[scalar-relativistic Hartree-Fock] Ar–Sr pair (neutral atoms, isolated), zero of energy at infinitely separated atoms, lowest electronic state obtained (remark: not checked against measurements): E_int at R = 2 Å = 5.751 eV, E_int at R = 2.2 Å = 3.077 eV, E_int at R = 2.4 Å = 1.726 eV, E_int at R = 2.6 Å = 1.046 eV, E_int at R = 2.8 Å = 0.694 eV, E_int at R = 3 Å = 0.497 eV
[scalar-relativistic ωB97M-V] F–As pair (neutral atoms, isolated), zero of energy at infinitely separated atoms, lowest electronic state obtained (remark: not checked against measurements): E_int at R = 0.15 Å = 9934.1 eV, E_int at R = 0.2 Å = 5702.3 eV, E_int at R = 0.25 Å = 3656.7 eV, E_int at R = 0.3 Å = 2420.1 eV, E_int at R = 0.35 Å = 1637.2 eV, E_int at R = 0.4 Å = 1140.9 eV
[scalar-relativistic MP2] an isolated pair of neutral Ga and Re atoms, lowest electronic state found, relative to the separate atoms (remark: not checked against measurements; lacks spin-orbit coupling, which matters here): E_int at R = 1 Å = 174.1 eV, E_int at R = 1.1 Å = 109.7 eV, E_int at R = 1.2 Å = 70.14 eV, E_int at R = 1.3 Å = 45.54 eV, E_int at R = 1.5 Å = 18.49 eV, E_int at R = 1.6 Å = 11.37 eV
[scalar-relativistic PBE0] Sn–W pair (neutral atoms, isolated), zero of energy at infinitely separated atoms, lowest electronic state obtained (remark: not checked against measurements): E_int at R = 0.4 Å = 8152.3 eV, E_int at R = 0.45 Å = 5624.3 eV, E_int at R = 0.5 Å = 3999.7 eV, E_int at R = 0.6 Å = 2177.5 eV, E_int at R = 0.7 Å = 1246.3 eV, E_int at R = 0.8 Å = 732.0 eV
[scalar-relativistic PBE0] an isolated pair of neutral Be and Zn atoms, lowest electronic state found, relative to the separate atoms (remark: not checked against measurements): E_int at R = 0.8 Å = 55.64 eV, E_int at R = 0.9 Å = 36.05 eV, E_int at R = 1 Å = 24.49 eV, E_int at R = 1.1 Å = 17.22 eV, E_int at R = 1.2 Å = 12.26 eV, E_int at R = 1.3 Å = 8.740 eV
[scalar-relativistic ωB97M-V] Na–Ti pair (neutral atoms, isolated), zero of energy at infinitely separated atoms, lowest electronic state obtained (remark: not checked against measurements): E_int at R = 1.5 Å = 7.867 eV, E_int at R = 1.6 Å = 5.420 eV, E_int at R = 1.8 Å = 2.705 eV, E_int at R = 2 Å = 1.343 eV, E_int at R = 2.2 Å = 0.561 eV, E_int at R = 2.4 Å = 0.097 eV
[scalar-relativistic MP2] an isolated pair of neutral Zn and Se atoms, lowest electronic state found, relative to the separate atoms (remark: not checked against measurements): E_int at R = 0.8 Å = 298.6 eV, E_int at R = 0.9 Å = 171.6 eV, E_int at R = 1 Å = 102.4 eV, E_int at R = 1.1 Å = 62.89 eV, E_int at R = 1.2 Å = 39.15 eV, E_int at R = 1.3 Å = 24.29 eV
[scalar-relativistic r2SCAN] Co–Rh pair (neutral atoms, isolated), zero of energy at infinitely separated atoms, lowest electronic state obtained (remark: not checked against measurements; r2SCAN's free Co atom has a configuration that isn't the lowest in CCSD(T)): E_int at R = 1.5 Å = 6.304 eV, E_int at R = 1.6 Å = 2.475 eV, E_int at R = 1.8 Å = -1.490 eV, E_int at R = 2 Å = -2.552 eV
[scalar-relativistic ωB97M-V] O–I pair (neutral atoms, isolated), zero of energy at infinitely separated atoms, lowest electronic state obtained (remark: not checked against measurements): E_int at R = 1.1 Å = 41.35 eV, E_int at R = 1.2 Å = 22.91 eV, E_int at R = 1.3 Å = 11.69 eV, E_int at R = 1.4 Å = 5.020 eV, E_int at R = 1.5 Å = 1.177 eV, E_int at R = 1.6 Å = -0.927 eV
[scalar-relativistic ωB97M-V] Pd–I pair (neutral atoms, isolated), zero of energy at infinitely separated atoms, lowest electronic state obtained (remark: not checked against measurements): E_int at R = 0.8 Å = 679.6 eV, E_int at R = 0.9 Å = 431.5 eV, E_int at R = 1 Å = 276.9 eV, E_int at R = 1.1 Å = 176.2 eV, E_int at R = 1.2 Å = 112.1 eV, E_int at R = 1.3 Å = 71.53 eV
[scalar-relativistic Hartree-Fock] Ne–Ta pair (neutral atoms, isolated), zero of energy at infinitely separated atoms, lowest electronic state obtained (remark: not checked against measurements; lacks spin-orbit coupling, which matters here): E_int at R = 0.8 Å = 195.3 eV, E_int at R = 0.9 Å = 121.8 eV, E_int at R = 1 Å = 78.78 eV, E_int at R = 1.1 Å = 51.91 eV, E_int at R = 1.2 Å = 34.30 eV, E_int at R = 1.3 Å = 22.53 eV
[scalar-relativistic r2SCAN] Na–Ge pair (neutral atoms, isolated), zero of energy at infinitely separated atoms, lowest electronic state obtained (remark: not checked against measurements): E_int at R = 0.15 Å = 11672.5 eV, E_int at R = 0.2 Å = 6739.6 eV, E_int at R = 0.25 Å = 4295.3 eV, E_int at R = 0.3 Å = 2814.6 eV, E_int at R = 0.35 Å = 1907.4 eV, E_int at R = 0.4 Å = 1333.7 eV
[scalar-relativistic ωB97M-V] Ar–Bi pair (neutral atoms, isolated), zero of energy at infinitely separated atoms, lowest electronic state obtained (remark: not checked against measurements; lacks spin-orbit coupling, which matters here): E_int at R = 1 Å = 193.8 eV, E_int at R = 1.1 Å = 132.4 eV, E_int at R = 1.2 Å = 91.67 eV, E_int at R = 1.3 Å = 63.79 eV, E_int at R = 1.4 Å = 44.45 eV, E_int at R = 1.5 Å = 31.00 eV
[scalar-relativistic ωB97M-V] an isolated pair of neutral P and Re atoms, lowest electronic state found, relative to the separate atoms (remark: not checked against measurements; lacks spin-orbit coupling, which matters here): E_int at R = 0.9 Å = 194.7 eV, E_int at R = 1 Å = 121.0 eV, E_int at R = 1.1 Å = 76.08 eV, E_int at R = 1.2 Å = 48.46 eV, E_int at R = 1.3 Å = 30.11 eV, E_int at R = 1.4 Å = 17.42 eV
[scalar-relativistic r2SCAN] Ni–Ag pair (neutral atoms, isolated), zero of energy at infinitely separated atoms, lowest electronic state obtained (remark: not checked against measurements): E_int at R = 1.3 Å = 34.08 eV, E_int at R = 1.4 Å = 21.05 eV, E_int at R = 1.5 Å = 12.65 eV, E_int at R = 1.6 Å = 7.245 eV, E_int at R = 1.8 Å = 1.556 eV, E_int at R = 2 Å = -0.746 eV
[scalar-relativistic MP2] Ti–Bi pair (neutral atoms, isolated), zero of energy at infinitely separated atoms, lowest electronic state obtained (remark: not checked against measurements; lacks spin-orbit coupling, which matters here): E_int at R = 1.1 Å = 134.3 eV, E_int at R = 1.2 Å = 90.93 eV, E_int at R = 1.3 Å = 60.83 eV, E_int at R = 1.4 Å = 40.68 eV, E_int at R = 1.5 Å = 27.34 eV, E_int at R = 1.6 Å = 18.25 eV